Calculated properties

We ran r²SCAN on the (010) surface of Ba8IrPt2Au in Cmmm (ending in Ba over Ba and Ba4IrPt2Au) and found that its surface energy per unit area is 0.43 J m⁻².
When a defect pair of substitutional Sn on the Hf site and a H interstitial defect in monoclinic HfO2 in P2_1/c is calculated with HSE06 (remark: shallow levels aren't counted), the highest stable charge state q_max is 1 e and the most negative thermodynamically stable charge state is -3 e.
We ran r²SCAN on As in dilute solid solution in hR3-CaSi2 (remark: it replaces Si) and found that its ΔH_sol at saturation is 1.32 eV, its solute relaxation volume is -0.6 Å³ per solute atom and its maximum binding energy between the solute and a neighbouring vacancy is 1.14 eV.
We ran r²SCAN on the (01-12) facet of NaSr3TaO6 in R-3c (top layer a half-occupied layer of NaSr, then O) and found that its surface energy per unit area is 1.11 J m⁻².
When Mg2Ga2Se2S3 in P-3m1 is calculated with HSE06, the calculated E_g (monolayer) is 2.73 eV.
We ran HSE06 on Al on Si's site in beta-Sr2SiO4 in P21/c and found that its E(0/-) - E_VBM is 1.27 eV and its E_CBM - E(0/-) is 5.07 eV.
We ran HSE06 on a defect pair of substitutional Cd on the Ga site and substitutional O on the N site in wurtzite GaN in P6_3mc and found that its E_bind for (Cd_Ga–O_N)^{0} formed from Cd_Ga^{-} + O_N^{+} (isolated defects minus complex) is 0.96 eV.
When the (10-14) surface of LiRuF6 in R-3 (ending in F over F) is calculated with r²SCAN, the local magnetic moment of the topmost Ru atoms is 1.57 μ_B.